formula, symmetry, system, functional, formation energy E_f [eV]
MgZn3O4, P3m1, "neutral O vacancy (site 4 of 8), 48-atom cell, from the pure elements", MACE-MPA-0 (machine-learned potential), 5.9